Calculated properties

Task: estimate the rev-vdW-DF2 result for a parallel bilayer of GaS on H-MoTe2 in AbA AbbA stacking (site order bottom to top, uppercase = anion, coherently strained layers) (remark: not checked against measurements).
Answer: electrostatic potential of the top vacuum region relative to the bottom one 5.9 mV

Task: estimate the HSE06-D3(BJ) on r2SCAN+rVV10 geometries result for a 3-layer stack of InSe in AbbA CaaC AccA stacking (site order: bottom to top, uppercase = anion) (remark: not checked against measurements).
Answer: electrostatic potential of the top vacuum region relative to the bottom one -1.4 mV and out-of-plane 2D polarisation (positive upwards) -0.012 pC/m

Q: What does rev-vdW-DF2 give for an R-stacked bilayer of trigonal prismatic WSe$_{2}$ with the top-layer anions directly above the bottom-layer metal atoms (site order: bottom to top, uppercase = anion) (remark: not checked against measurements)?
A: The electrostatic potential of the top vacuum region relative to the bottom one is -53.3 mV, the interlayer C-mode frequency (rigid-layer approximation) is 14.9 cm-1, the out-of-plane rigid-layer mode frequency is 25.4 cm-1, the VB splitting at K (top two bands) is 61 meV and the atom-averaged electrostatic potential of the upper layer minus that of the lower layer is -51.4 mV.

Task: estimate the rev-vdW-DF2 result for a parallel bilayer of PtS2 on GaS midway between AbbA BcA and AbbA CaB stacking (site order bottom to top, uppercase = anion, coherently strained layers) (remark: not checked against measurements).
Answer: electrostatic potential of the top vacuum region relative to the bottom one -152.1 mV

Q: What does optB86b-vdW give for single-layer GaSe covered by an antiparallel HfSe$_{2}$ monolayer in the AbbA AcB arrangement (site order bottom to top, uppercase = anion, coherently strained layers) (remark: not checked against measurements)?
A: The electrostatic potential of the top vacuum region relative to the bottom one is -112.7 mV.

Q: What does HSE06-D3(BJ) on r2SCAN+rVV10 geometries give for a 5-layer stack of WS2 in AbA BaB CbC BaB AbA stacking (site order: bottom to top, uppercase = anion) (remark: not checked against measurements)?
A: The electrostatic potential of the top vacuum region relative to the bottom one is 0.0 mV and the out-of-plane 2D polarisation (positive upwards) is 0.000 pC/m.

Task: estimate the optB86b-vdW result for a parallel bilayer of PtS2 on H-MoTe2 in AbA BcA stacking (site order bottom to top, uppercase = anion, coherently strained layers) (remark: not checked against measurements).
Answer: electrostatic potential of the top vacuum region relative to the bottom one -470.0 mV, interlayer C-mode frequency (rigid-layer approximation) 21.4 cm-1 and out-of-plane rigid-layer mode frequency 27.9 cm-1

Q: What does rev-vdW-DF2 give for an AbC BcA-stacked parallel PtSe$_{2}$-on-HfSe$_{2}$ heterobilayer (site order bottom to top, uppercase = anion, coherently strained layers) (remark: not checked against measurements)?
A: The electrostatic potential of the top vacuum region relative to the bottom one is -35.1 mV, the interlayer C-mode frequency (rigid-layer approximation) is 10.6 cm-1 and the out-of-plane rigid-layer mode frequency is 26.0 cm-1.

Task: estimate the HSE06-D3(BJ) on r2SCAN+rVV10 geometries result for single-layer GaSe covered by an antiparallel PtSe$_{2}$ monolayer in the AbbA AcB arrangement (site order bottom to top, uppercase = anion, coherently strained layers) (remark: not checked against measurements).
Answer: electrostatic potential of the top vacuum region relative to the bottom one -55.6 mV

Task: estimate the HSE06-D3(BJ) on r2SCAN+rVV10 geometries result for a 5-layer stack of BN in Ab Ba Cb Ba Ab stacking (site order: bottom to top, uppercase = anion) (remark: not checked against measurements).
Answer: electrostatic potential of the top vacuum region relative to the bottom one 0.0 mV and out-of-plane 2D polarisation (positive upwards) 0.000 pC/m

Q: What does optB86b-vdW give for an anti-aligned HfSe$_{2}$ bilayer in the AbC AcB registry (under +4% biaxial strain, stacking listed bottom to top, anions in uppercase) (remark: not checked against measurements)?
A: The electrostatic potential of the top vacuum region relative to the bottom one is 45.3 mV, the interlayer C-mode frequency (rigid-layer approximation) is 11.8 cm-1, the out-of-plane rigid-layer mode frequency is 26.4 cm-1 and the atom-averaged electrostatic potential of the upper layer minus that of the lower layer is 37.3 mV.

Q: What does optB86b-vdW give for an α-In$_{2}$Se$_{3}$/α-In$_{2}$Se$_{3}$ bilayer (top layer fourfold side up, bottom layer fourfold side down, stacking AbBcA BaCcB) (under -2% biaxial strain, stacking listed bottom to top, anions in uppercase) (remark: not checked against measurements; a layer's own planes slip at some shifts, so it may keep its form only by symmetry)?
A: The electrostatic potential of the top vacuum region relative to the bottom one is 26.0 mV, the interlayer C-mode frequency (rigid-layer approximation) is 12.2 cm-1, the out-of-plane rigid-layer mode frequency is 21.3 cm-1 and the atom-averaged electrostatic potential of the upper layer minus that of the lower layer is 26.6 mV.

Task: estimate the rev-vdW-DF2 result for a bilayer of WSSe (S-W-Se from the bottom) in AbA CaC stacking (site order: bottom to top, uppercase = anion) (remark: not checked against measurements).
Answer: electrostatic potential of the top vacuum region relative to the bottom one 1420.2 mV, interlayer C-mode frequency (rigid-layer approximation) 15.0 cm-1 and out-of-plane rigid-layer mode frequency 27.4 cm-1

Q: What does optB86b-vdW give for a parallel bilayer of HfS2 on H-MoTe2 in AbA AbC stacking (site order bottom to top, uppercase = anion, coherently strained layers) (remark: not checked against measurements; rough, as the gap is nearly or fully closed)?
A: The electrostatic potential of the top vacuum region relative to the bottom one is -342.6 mV.

Task: estimate the optB86b-vdW result for an antiparallel bilayer of SnS2 on GaSe in AbbA AcB stacking (sites lettered from the bottom, anions in capitals, strained to a common lattice) (remark: not checked against measurements).
Answer: electrostatic potential of the top vacuum region relative to the bottom one -33.7 mV

Q: What does rev-vdW-DF2 give for a bilayer of WSSe (Se-W-S from the bottom) on MoSSe (S-Mo-Se from the bottom) midway between AbA BaB and AbA CbC stacking (sites lettered from the bottom, anions in capitals, strained to a common lattice) (remark: not checked against measurements)?
A: The electrostatic potential of the top vacuum region relative to the bottom one is 53.4 mV.

Task: estimate the HSE06-D3(BJ) on r2SCAN+rVV10 geometries result for a 5-layer stack of MoS2 in AbA BaB AcA CaC AcA stacking (sites lettered from the bottom, anions in capitals) (remark: not checked against measurements).
Answer: electrostatic potential of the top vacuum region relative to the bottom one -52.1 mV and out-of-plane 2D polarisation (positive upwards) -0.461 pC/m

Task: estimate the HSE06-D3(BJ) on r2SCAN+rVV10 geometries result for monolayer WSSe (S-W-Se from bottom to top) on monolayer MoSe$_{2}$ with AbA CbC stacking (site order bottom to top, uppercase = anion, coherently strained layers) (remark: not checked against measurements).
Answer: electrostatic potential of the top vacuum region relative to the bottom one 704.4 mV

Task: estimate the HSE06-D3(BJ) on r2SCAN+rVV10 geometries result for a parallel bilayer of SnS2 on ZrS2 in AbC CaB stacking (sites lettered from the bottom, anions in capitals, strained to a common lattice) (remark: not checked against measurements).
Answer: electrostatic potential of the top vacuum region relative to the bottom one 74.9 mV

Q: What does HSE06-D3(BJ) on r2SCAN+rVV10 geometries give for the WS$_{2}$/MoS$_{2}$/MoS$_{2}$ heterotrilayer (top to bottom) with stacking order AbA CaC AbA (site order bottom to top, uppercase = anion, coherently strained layers) (remark: not checked against measurements)?
A: The electrostatic potential of the top vacuum region relative to the bottom one is 25.6 mV and the out-of-plane 2D polarisation (positive upwards) is 0.227 pC/m.

Task: estimate the rev-vdW-DF2 result for a parallel bilayer of MoSe2 on WSe2 midway between AbA BcB and AbA CaC stacking (site order bottom to top, uppercase = anion, coherently strained layers) (remark: not checked against measurements).
Answer: electrostatic potential of the top vacuum region relative to the bottom one -35.9 mV

Task: estimate the optB86b-vdW result for an antiparallel bilayer of HfS2 on GaS midway between AbbA BaC and AbbA CbA stacking (site order bottom to top, uppercase = anion, coherently strained layers) (remark: not checked against measurements).
Answer: electrostatic potential of the top vacuum region relative to the bottom one -40.7 mV

Q: What does optB86b-vdW give for an antiparallel bilayer of CdI2-type PbCl2 on InSe midway between AbbA BaC and AbbA CbA stacking (sites lettered from the bottom, anions in capitals, strained to a common lattice) (remark: not checked against measurements)?
A: The electrostatic potential of the top vacuum region relative to the bottom one is 61.3 mV.

Q: What does rev-vdW-DF2 give for a bilayer of MoSSe (S-Mo-Se from the bottom) on MoSe2 in AbA AcA stacking (site order bottom to top, uppercase = anion, coherently strained layers) (remark: not checked against measurements)?
A: The electrostatic potential of the top vacuum region relative to the bottom one is 665.6 mV.

Task: estimate the rev-vdW-DF2 result for a bilayer of α-In2Se3-type Ga2S3 (fourfold side down) in AbBcA CaAbC stacking (site order: bottom to top, uppercase = anion) (remark: not checked against measurements).
Answer: electrostatic potential of the top vacuum region relative to the bottom one -2766.3 mV, interlayer C-mode frequency (rigid-layer approximation) 14.8 cm-1 and out-of-plane rigid-layer mode frequency 29.2 cm-1

Task: estimate the rev-vdW-DF2 result for a vdW heterojunction of 1L SnS$_{2}$ on 1L HfS$_{2}$ with antiparallel AbC-BaC stacking order (site order bottom to top, uppercase = anion, coherently strained layers) (remark: not checked against measurements).
Answer: electrostatic potential of the top vacuum region relative to the bottom one -61.2 mV, interlayer C-mode frequency (rigid-layer approximation) 14.0 cm-1 and out-of-plane rigid-layer mode frequency 31.9 cm-1

Q: What does HSE06-D3(BJ) on r2SCAN+rVV10 geometries give for 2L Ga$_{2}$Se$_{3}$ (α-In$_{2}$Se$_{3}$ type, fourfold sides inward, AcBbA BcCaB) (site order: bottom to top, uppercase = anion) (remark: not checked against measurements)?
A: The electrostatic potential of the top vacuum region relative to the bottom one is -13.9 mV.

Task: estimate the rev-vdW-DF2 result for an antiparallel bilayer of MgCl2 on H-MoTe2 in AbA CbA stacking (sites lettered from the bottom, anions in capitals, strained to a common lattice) (remark: not checked against measurements).
Answer: electrostatic potential of the top vacuum region relative to the bottom one 189.1 mV, interlayer C-mode frequency (rigid-layer approximation) 14.2 cm-1 and out-of-plane rigid-layer mode frequency 33.0 cm-1

Task: estimate the optB86b-vdW result for a bilayer of MoSSe (Se-Mo-S from the bottom) on MoSSe (S-Mo-Se from the bottom) in AbA BcB stacking (sites lettered from the bottom, anions in capitals) (remark: not checked against measurements).
Answer: electrostatic potential of the top vacuum region relative to the bottom one -37.9 mV, interlayer C-mode frequency (rigid-layer approximation) 18.4 cm-1, out-of-plane rigid-layer mode frequency 31.4 cm-1, VB splitting at K (top two bands) 45 meV and atom-averaged electrostatic potential of the upper layer minus that of the lower layer -35.1 mV

Q: What does optB86b-vdW give for an antiparallel bilayer of GaSe-type AlS on H-MoTe2 in AbA CbbC stacking (sites lettered from the bottom, anions in capitals, strained to a common lattice) (remark: not checked against measurements)?
A: The electrostatic potential of the top vacuum region relative to the bottom one is 80.7 mV, the interlayer C-mode frequency (rigid-layer approximation) is 14.5 cm-1 and the out-of-plane rigid-layer mode frequency is 31.1 cm-1.

Task: estimate the optB86b-vdW result for a bilayer of H-MoSTe (Te-Mo-S from the bottom) on WSe2 midway between AbA BaB and AbA CbC stacking (site order bottom to top, uppercase = anion, coherently strained layers) (remark: not checked against measurements).
Answer: electrostatic potential of the top vacuum region relative to the bottom one -1372.7 mV

Q: What does HSE06-D3(BJ) on r2SCAN+rVV10 geometries give for an anti-aligned PtS$_{2}$ bilayer in the AbC AcB registry (under +2% biaxial strain, stacking listed bottom to top, anions in uppercase) (remark: not checked against measurements)?
A: The electrostatic potential of the top vacuum region relative to the bottom one is 97.4 mV.